crystal & space group & case & method & remark & result \\
\hline
BaSi$_{2}$P$_{2}$ & P4$_{2}$mc, tetragonal & p-type carriers & HSE06+SOC & - & absolute Seebeck coefficient S(T = 900 K) at doping level N = 1e+18 cm⁻³ 499 μV K⁻¹; absolute Seebeck coefficient S(T = 900 K) at doping level N = 1e+19 cm⁻³ 305 μV K⁻¹; absolute Seebeck coefficient S(T = 900 K) at doping level N = 1e+20 cm⁻³ 138 μV K⁻¹; absolute Seebeck coefficient S(T = 900 K) at doping level N = 1e+21 cm⁻³ 70 μV K⁻¹ \\
AgVOF4 & P21/c & electrons & r²SCAN+SOC & The undoped crystal's own electrons and holes change the coefficient by 10 μV/K or more up to 10¹⁸ per cm³ at 900 K, and the second set's often at heavier doping and lower temperature too. Those values hang on the gap, and on giving electrons and holes the same relaxation time. r2SCAN usually makes a gap too narrow. HSE06 gives these bands a gap of 3.22 eV; The electrons are so heavy that they may hop rather than move in bands, which the calculation assumes & absolute Seebeck coefficient S(T = 900 K) at doping level N = 1e+18 cm⁻³ -742 μV K⁻¹; absolute Seebeck coefficient S(T = 900 K) at doping level N = 1e+19 cm⁻³ -662 μV K⁻¹; absolute Seebeck coefficient S(T = 900 K) at doping level N = 1e+20 cm⁻³ -465 μV K⁻¹; absolute Seebeck coefficient S(T = 900 K) at doping level N = 1e+21 cm⁻³ -263 μV K⁻¹ \\
Cu$_{2}$ZnSnSeS$_{3}$ & P1, triclinic & electrons as charge carriers & r²SCAN+SOC & The undoped crystal's own electrons and holes change the coefficient by 10 μV/K or more up to 10¹⁸ per cm³ at 600 K and up to 10¹⁹ at 900 K, and the second set's often at heavier doping and lower temperature too. Those values hang on the gap, and on giving electrons and holes the same relaxation time. r2SCAN usually makes a gap too narrow. HSE06 gives these bands a gap of 1.16 eV & absolute Seebeck coefficient S(T = 900 K) at doping level N = 1e+18 cm⁻³ -154 μV K⁻¹; absolute Seebeck coefficient S(T = 900 K) at doping level N = 1e+19 cm⁻³ -200 μV K⁻¹; absolute Seebeck coefficient S(T = 900 K) at doping level N = 1e+20 cm⁻³ -141 μV K⁻¹ \\
Y2Se3 & Fddd & holes & r²SCAN+SOC & - & absolute Seebeck coefficient S(T = 900 K) at doping level N = 1e+18 cm⁻³ 643 μV K⁻¹; absolute Seebeck coefficient S(T = 900 K) at doping level N = 1e+19 cm⁻³ 445 μV K⁻¹; absolute Seebeck coefficient S(T = 900 K) at doping level N = 1e+20 cm⁻³ 252 μV K⁻¹; absolute Seebeck coefficient S(T = 900 K) at doping level N = 1e+21 cm⁻³ 91 μV K⁻¹ \\
AgHgSbSe$_{2}$ & P2$_{1}$/m, monoclinic & p-type carriers & HSE06+SOC & - & absolute Seebeck coefficient S(T = 900 K) at doping level N = 1e+18 cm⁻³ -62 μV K⁻¹; absolute Seebeck coefficient S(T = 900 K) at doping level N = 1e+19 cm⁻³ 57 μV K⁻¹; absolute Seebeck coefficient S(T = 900 K) at doping level N = 1e+20 cm⁻³ 168 μV K⁻¹; absolute Seebeck coefficient S(T = 900 K) at doping level N = 1e+21 cm⁻³ 99 μV K⁻¹ \\
BaAl$_{2}$Si$_{3}$O$_{4}$N$_{4}$ & Cmc2$_{1}$, orthorhombic & p-type carriers & HSE06+SOC & - & absolute Seebeck coefficient S(T = 900 K) at doping level N = 1e+18 cm⁻³ 778 μV K⁻¹; absolute Seebeck coefficient S(T = 900 K) at doping level N = 1e+19 cm⁻³ 580 μV K⁻¹; absolute Seebeck coefficient S(T = 900 K) at doping level N = 1e+20 cm⁻³ 381 μV K⁻¹; absolute Seebeck coefficient S(T = 900 K) at doping level N = 1e+21 cm⁻³ 185 μV K⁻¹ \\
stannous telluride & Pnma, orthorhombic & electrons as charge carriers & HSE06+SOC & - & absolute Seebeck coefficient S(T = 900 K) at doping level N = 1e+18 cm⁻³ -129 μV K⁻¹; absolute Seebeck coefficient S(T = 900 K) at doping level N = 1e+19 cm⁻³ -267 μV K⁻¹; absolute Seebeck coefficient S(T = 900 K) at doping level N = 1e+20 cm⁻³ -176 μV K⁻¹; absolute Seebeck coefficient S(T = 900 K) at doping level N = 1e+21 cm⁻³ -78 μV K⁻¹ \\
tetragonal CsAuCl$_{3}$ perovskite & - & p-type carriers & HSE06+SOC & - & absolute Seebeck coefficient S(T = 900 K) at doping level N = 1e+18 cm⁻³ 420 μV K⁻¹; absolute Seebeck coefficient S(T = 900 K) at doping level N = 1e+19 cm⁻³ 444 μV K⁻¹; absolute Seebeck coefficient S(T = 900 K) at doping level N = 1e+20 cm⁻³ 254 μV K⁻¹; absolute Seebeck coefficient S(T = 900 K) at doping level N = 1e+21 cm⁻³ 91 μV K⁻¹ \\
tetragonal perovskite strontium zirconium trioxide & - & p-type carriers & HSE06+SOC & - & absolute Seebeck coefficient S(T = 900 K) at doping level N = 1e+18 cm⁻³ 872 μV K⁻¹; absolute Seebeck coefficient S(T = 900 K) at doping level N = 1e+19 cm⁻³ 674 μV K⁻¹; absolute Seebeck coefficient S(T = 900 K) at doping level N = 1e+20 cm⁻³ 475 μV K⁻¹; absolute Seebeck coefficient S(T = 900 K) at doping level N = 1e+21 cm⁻³ 280 μV K⁻¹ \\
K2PtAs2 & Cmcm & holes & r²SCAN+SOC & The undoped crystal's own electrons and holes change the coefficient by 10 μV/K or more up to 10¹⁸ per cm³ at 300 K, up to 10²⁰ at 600 K and up to 10²⁰ at 900 K, and the second set's often at heavier doping and lower temperature too. Those values hang on the gap, and on giving electrons and holes the same relaxation time. r2SCAN usually makes a gap too narrow. HSE06 gives these bands a gap of 0.86 eV & absolute Seebeck coefficient S(T = 900 K) at doping level N = 1e+18 cm⁻³ 26 μV K⁻¹; absolute Seebeck coefficient S(T = 900 K) at doping level N = 1e+19 cm⁻³ 43 μV K⁻¹; absolute Seebeck coefficient S(T = 900 K) at doping level N = 1e+20 cm⁻³ 156 μV K⁻¹; absolute Seebeck coefficient S(T = 900 K) at doping level N = 1e+21 cm⁻³ 71 μV K⁻¹ \\
ZrCuSiAs-type LaZnAsO & P4/nmm, tetragonal & p-type carriers & HSE06+SOC & - & absolute Seebeck coefficient S(T = 900 K) at doping level N = 1e+18 cm⁻³ 657 μV K⁻¹; absolute Seebeck coefficient S(T = 900 K) at doping level N = 1e+19 cm⁻³ 462 μV K⁻¹; absolute Seebeck coefficient S(T = 900 K) at doping level N = 1e+20 cm⁻³ 272 μV K⁻¹; absolute Seebeck coefficient S(T = 900 K) at doping level N = 1e+21 cm⁻³ 107 μV K⁻¹ \\
InAl$_{11}$O$_{17}$ & P6$_{3}$/mmc, hexagonal & p-type carriers & r²SCAN+SOC & - & absolute Seebeck coefficient S(T = 900 K) at doping level N = 1e+18 cm⁻³ 769 μV K⁻¹; absolute Seebeck coefficient S(T = 900 K) at doping level N = 1e+19 cm⁻³ 570 μV K⁻¹; absolute Seebeck coefficient S(T = 900 K) at doping level N = 1e+20 cm⁻³ 371 μV K⁻¹; absolute Seebeck coefficient S(T = 900 K) at doping level N = 1e+21 cm⁻³ 165 μV K⁻¹ \\
Na$_{2}$PtO$_{2}$ & Immm, orthorhombic & electrons as charge carriers & r²SCAN+SOC & - & absolute Seebeck coefficient S(T = 900 K) at doping level N = 1e+18 cm⁻³ -790 μV K⁻¹; absolute Seebeck coefficient S(T = 900 K) at doping level N = 1e+19 cm⁻³ -592 μV K⁻¹; absolute Seebeck coefficient S(T = 900 K) at doping level N = 1e+20 cm⁻³ -395 μV K⁻¹; absolute Seebeck coefficient S(T = 900 K) at doping level N = 1e+21 cm⁻³ -206 μV K⁻¹ \\
A-type yttrium sesquioxide & - & p-type carriers & r²SCAN+SOC & - & absolute Seebeck coefficient S(T = 900 K) at doping level N = 1e+18 cm⁻³ 796 μV K⁻¹; absolute Seebeck coefficient S(T = 900 K) at doping level N = 1e+19 cm⁻³ 598 μV K⁻¹; absolute Seebeck coefficient S(T = 900 K) at doping level N = 1e+20 cm⁻³ 404 μV K⁻¹; absolute Seebeck coefficient S(T = 900 K) at doping level N = 1e+21 cm⁻³ 232 μV K⁻¹ \\
LBGO & P3$_{1}$, trigonal & electrons as charge carriers & r²SCAN+SOC & - & absolute Seebeck coefficient S(T = 900 K) at doping level N = 1e+18 cm⁻³ -682 μV K⁻¹; absolute Seebeck coefficient S(T = 900 K) at doping level N = 1e+19 cm⁻³ -485 μV K⁻¹; absolute Seebeck coefficient S(T = 900 K) at doping level N = 1e+20 cm⁻³ -291 μV K⁻¹; absolute Seebeck coefficient S(T = 900 K) at doping level N = 1e+21 cm⁻³ -119 μV K⁻¹ \\
C8H6CdClN3O3S & P2_1, #4 & hole carriers & r²SCAN+SOC & - & absolute Seebeck coefficient S(T = 900 K) at doping level N = 1e+18 cm⁻³ 758 μV K⁻¹; absolute Seebeck coefficient S(T = 900 K) at doping level N = 1e+19 cm⁻³ 560 μV K⁻¹; absolute Seebeck coefficient S(T = 900 K) at doping level N = 1e+20 cm⁻³ 361 μV K⁻¹; absolute Seebeck coefficient S(T = 900 K) at doping level N = 1e+21 cm⁻³ 162 μV K⁻¹ \\
C4H6ClLiO6 & P-1 & holes & HSE06+SOC & The holes are so heavy that they may hop rather than move in bands, which the calculation assumes & absolute Seebeck coefficient S(T = 900 K) at doping level N = 1e+18 cm⁻³ 869 μV K⁻¹; absolute Seebeck coefficient S(T = 900 K) at doping level N = 1e+19 cm⁻³ 671 μV K⁻¹; absolute Seebeck coefficient S(T = 900 K) at doping level N = 1e+20 cm⁻³ 472 μV K⁻¹; absolute Seebeck coefficient S(T = 900 K) at doping level N = 1e+21 cm⁻³ 273 μV K⁻¹ \\
CaSnSeS & Pmm2, orthorhombic & p-type carriers & HSE06+SOC & - & absolute Seebeck coefficient S(T = 900 K) at doping level N = 1e+18 cm⁻³ 71 μV K⁻¹; absolute Seebeck coefficient S(T = 900 K) at doping level N = 1e+19 cm⁻³ 169 μV K⁻¹; absolute Seebeck coefficient S(T = 900 K) at doping level N = 1e+20 cm⁻³ 114 μV K⁻¹ \\
CsLi(NH$_{2}$)$_{2}$ & P6$_{2}$22, hexagonal & electrons as charge carriers & HSE06+SOC & - & absolute Seebeck coefficient S(T = 900 K) at doping level N = 1e+18 cm⁻³ -538 μV K⁻¹; absolute Seebeck coefficient S(T = 900 K) at doping level N = 1e+19 cm⁻³ -341 μV K⁻¹; absolute Seebeck coefficient S(T = 900 K) at doping level N = 1e+20 cm⁻³ -159 μV K⁻¹ \\
niobium oxide trifluoride & Cmcm, orthorhombic & electrons as charge carriers & HSE06+SOC & - & absolute Seebeck coefficient S(T = 900 K) at doping level N = 1e+18 cm⁻³ -675 μV K⁻¹; absolute Seebeck coefficient S(T = 900 K) at doping level N = 1e+19 cm⁻³ -476 μV K⁻¹; absolute Seebeck coefficient S(T = 900 K) at doping level N = 1e+20 cm⁻³ -278 μV K⁻¹; absolute Seebeck coefficient S(T = 900 K) at doping level N = 1e+21 cm⁻³ -91 μV K⁻¹ \\
orthorhombic calcium titanium trioxide & Pnma, orthorhombic & p-type carriers & HSE06+SOC & - & absolute Seebeck coefficient S(T = 900 K) at doping level N = 1e+18 cm⁻³ 907 μV K⁻¹; absolute Seebeck coefficient S(T = 900 K) at doping level N = 1e+19 cm⁻³ 709 μV K⁻¹; absolute Seebeck coefficient S(T = 900 K) at doping level N = 1e+20 cm⁻³ 511 μV K⁻¹; absolute Seebeck coefficient S(T = 900 K) at doping level N = 1e+21 cm⁻³ 315 μV K⁻¹ \\
skutterudite cobalt triarsenide & - & p-type carriers & r²SCAN+SOC & The undoped crystal's own electrons and holes change the coefficient by 10 μV/K or more up to 10¹⁹ per cm³ at 600 K and up to 10¹⁹ at 900 K, and the second set's often at heavier doping and lower temperature too. Those values hang on the gap, and on giving electrons and holes the same relaxation time. r2SCAN usually makes a gap too narrow. HSE06 gives these bands a gap of 0.58 eV & absolute Seebeck coefficient S(T = 900 K) at doping level N = 1e+18 cm⁻³ 79 μV K⁻¹; absolute Seebeck coefficient S(T = 900 K) at doping level N = 1e+19 cm⁻³ 96 μV K⁻¹; absolute Seebeck coefficient S(T = 900 K) at doping level N = 1e+20 cm⁻³ 80 μV K⁻¹ \\
6H-CdI2 & P-3m1 & holes & r²SCAN+SOC & - & absolute Seebeck coefficient S(T = 900 K) at doping level N = 1e+18 cm⁻³ 775 μV K⁻¹; absolute Seebeck coefficient S(T = 900 K) at doping level N = 1e+19 cm⁻³ 577 μV K⁻¹; absolute Seebeck coefficient S(T = 900 K) at doping level N = 1e+20 cm⁻³ 381 μV K⁻¹; absolute Seebeck coefficient S(T = 900 K) at doping level N = 1e+21 cm⁻³ 198 μV K⁻¹ \\
MgBeTe$_{2}$ & I-42d, tetragonal & p-type carriers & r²SCAN+SOC & - & absolute Seebeck coefficient S(T = 900 K) at doping level N = 1e+18 cm⁻³ 652 μV K⁻¹; absolute Seebeck coefficient S(T = 900 K) at doping level N = 1e+19 cm⁻³ 454 μV K⁻¹; absolute Seebeck coefficient S(T = 900 K) at doping level N = 1e+20 cm⁻³ 262 μV K⁻¹; absolute Seebeck coefficient S(T = 900 K) at doping level N = 1e+21 cm⁻³ 106 μV K⁻¹ \\
CaAlO(BO$_{3}$) & Ccc2, orthorhombic & electrons as charge carriers & r²SCAN+SOC & - & absolute Seebeck coefficient S(T = 900 K) at doping level N = 1e+18 cm⁻³ -556 μV K⁻¹; absolute Seebeck coefficient S(T = 900 K) at doping level N = 1e+19 cm⁻³ -358 μV K⁻¹; absolute Seebeck coefficient S(T = 900 K) at doping level N = 1e+20 cm⁻³ -173 μV K⁻¹ \\
yttrium indate & Pnma, orthorhombic & electrons as charge carriers & r²SCAN+SOC & - & absolute Seebeck coefficient S(T = 900 K) at doping level N = 1e+18 cm⁻³ -518 μV K⁻¹; absolute Seebeck coefficient S(T = 900 K) at doping level N = 1e+19 cm⁻³ -322 μV K⁻¹; absolute Seebeck coefficient S(T = 900 K) at doping level N = 1e+20 cm⁻³ -143 μV K⁻¹ \\
NaCl-type erbium monophosphide & - & electrons as charge carriers & DFT-HSE06 & - & absolute Seebeck coefficient S(T = 900 K) at doping level N = 1e+18 cm⁻³ -14 μV K⁻¹; absolute Seebeck coefficient S(T = 900 K) at doping level N = 1e+19 cm⁻³ -15 μV K⁻¹; absolute Seebeck coefficient S(T = 900 K) at doping level N = 1e+20 cm⁻³ -19 μV K⁻¹; absolute Seebeck coefficient S(T = 900 K) at doping level N = 1e+21 cm⁻³ -42 μV K⁻¹ \\
AgSnAsTe3 & P21/m & electrons & HSE06+SOC & - & absolute Seebeck coefficient S(T = 900 K) at doping level N = 1e+18 cm⁻³ -142 μV K⁻¹; absolute Seebeck coefficient S(T = 900 K) at doping level N = 1e+19 cm⁻³ -287 μV K⁻¹; absolute Seebeck coefficient S(T = 900 K) at doping level N = 1e+20 cm⁻³ -266 μV K⁻¹; absolute Seebeck coefficient S(T = 900 K) at doping level N = 1e+21 cm⁻³ -105 μV K⁻¹ \\
W$_{3}$MoS$_{8}$ & P-6m2, hexagonal & p-type carriers & r²SCAN+SOC & The undoped crystal's own electrons and holes change the coefficient by 10 μV/K or more up to 10¹⁸ per cm³ at 900 K, and the second set's often at heavier doping and lower temperature too. Those values hang on the gap, and on giving electrons and holes the same relaxation time. r2SCAN usually makes a gap too narrow & absolute Seebeck coefficient S(T = 900 K) at doping level N = 1e+18 cm⁻³ 463 μV K⁻¹; absolute Seebeck coefficient S(T = 900 K) at doping level N = 1e+19 cm⁻³ 392 μV K⁻¹; absolute Seebeck coefficient S(T = 900 K) at doping level N = 1e+20 cm⁻³ 206 μV K⁻¹; absolute Seebeck coefficient S(T = 900 K) at doping level N = 1e+21 cm⁻³ 89 μV K⁻¹ \\
BiCuOS & P4/nmm & holes & HSE06+SOC & - & absolute Seebeck coefficient S(T = 900 K) at doping level N = 1e+18 cm⁻³ 342 μV K⁻¹; absolute Seebeck coefficient S(T = 900 K) at doping level N = 1e+19 cm⁻³ 578 μV K⁻¹; absolute Seebeck coefficient S(T = 900 K) at doping level N = 1e+20 cm⁻³ 388 μV K⁻¹; absolute Seebeck coefficient S(T = 900 K) at doping level N = 1e+21 cm⁻³ 196 μV K⁻¹ \\
BaLaGaS$_{4}$ & P2$_{1}$/m, monoclinic & p-type carriers & HSE06+SOC & - & absolute Seebeck coefficient S(T = 900 K) at doping level N = 1e+18 cm⁻³ 661 μV K⁻¹; absolute Seebeck coefficient S(T = 900 K) at doping level N = 1e+19 cm⁻³ 463 μV K⁻¹; absolute Seebeck coefficient S(T = 900 K) at doping level N = 1e+20 cm⁻³ 267 μV K⁻¹; absolute Seebeck coefficient S(T = 900 K) at doping level N = 1e+21 cm⁻³ 90 μV K⁻¹ \\
tetragonal yttrium oxide fluoride & P4/nmm, tetragonal & electrons as charge carriers & r²SCAN+SOC & - & absolute Seebeck coefficient S(T = 900 K) at doping level N = 1e+18 cm⁻³ -563 μV K⁻¹; absolute Seebeck coefficient S(T = 900 K) at doping level N = 1e+19 cm⁻³ -366 μV K⁻¹; absolute Seebeck coefficient S(T = 900 K) at doping level N = 1e+20 cm⁻³ -180 μV K⁻¹ \\